ScZr4Te8 (space group R-3m) was studied in r²SCAN+rVV10, where its reflectance at 450 nm equals 25 %, its reflectance at 550 nm equals 27 %, its reflectance at 633 nm equals 39 % and its reflectance at 650 nm equals 41 %. Within r2SCAN, Ag2Zn2Ga3 (space group C2/m) is found to have a reflectance at 450 nm of 76 %, a reflectance at 550 nm of 78 %, a reflectance at 633 nm of 80 % and a reflectance at 650 nm of 80 %. La2CoCuZn (space group P21/m) was studied in r2SCAN, where its reflectance at 450 nm equals 57 %, its reflectance at 550 nm equals 62 %, its reflectance at 633 nm equals 61 % and its reflectance at 650 nm equals 61 %. La2Ni2Zn3Al (space group Cm) was studied in r2SCAN, where its reflectance at 450 nm equals 57 %, its reflectance at 550 nm equals 56 %, its reflectance at 633 nm equals 54 % and its reflectance at 650 nm equals 54 %. PdTi4S8 (space group F-43m) was studied in r2SCAN, where its reflectance at 450 nm equals 29 %, its reflectance at 550 nm equals 38 %, its reflectance at 633 nm equals 36 % and its reflectance at 650 nm equals 38 %. Sc3As2 (space group Pnma) was studied in r2SCAN, where its reflectance at 450 nm equals 40 %, its reflectance at 550 nm equals 35 %, its reflectance at 633 nm equals 32 % and its reflectance at 650 nm equals 32 %. Within r2SCAN, CaNi2As2 (space group I4/mmm) is found to have a reflectance at 450 nm of 36 %, a reflectance at 550 nm of 52 %, a reflectance at 633 nm of 50 % and a reflectance at 650 nm of 49 %. Within r2SCAN, Ti6Bi2N (space group P-3m1) is found to have a reflectance at 450 nm of 43 %, a reflectance at 550 nm of 49 %, a reflectance at 633 nm of 51 % and a reflectance at 650 nm of 51 %. Sc5HfAu6 (space group Immm) was studied in r2SCAN, where its reflectance at 450 nm equals 30 %, its reflectance at 550 nm equals 33 %, its reflectance at 633 nm equals 45 % and its reflectance at 650 nm equals 46 %. ordered Mg0.2Zn0.8Cu (space group P4/mmm) was studied in r2SCAN, where its reflectance at 450 nm equals 51 %, its reflectance at 550 nm equals 49 %, its reflectance at 633 nm equals 92 % and its reflectance at 650 nm equals 93 %. ScHf3Pt12 (space group P4/mmm) was studied in r2SCAN, where its reflectance at 450 nm equals 58 %, its reflectance at 550 nm equals 53 %, its reflectance at 633 nm equals 60 % and its reflectance at 650 nm equals 60 %. CaLa2YCo (space group P4/mmm) was studied in r2SCAN, where its reflectance at 450 nm equals 56 %, its reflectance at 550 nm equals 54 %, its reflectance at 633 nm equals 53 % and its reflectance at 650 nm equals 54 %.